RPBE predicts that hydrogen interstitial impurity at the (110) twin interface in MnP-type NiSi (one segregated atom for every 0.68 nm² of boundary) (remark: not checked against measurements) has a segregation energy of the most favorable segregation site, with respect to an interstitial site in bulk NiSi (negative for binding) of -0.06 eV.